First-principles data

Mg2Cd3SeTe4 in Cm, uniaxial [010] strain of +1.5%; DFT (PBE); mean electron mass: 0.11 electron masses
strontium zirconium hafnium oxide (Sr2ZrHfO6) in Cm; DFT (PBEsol); energy relative to the Amm2 structure: 0.12 meV/atom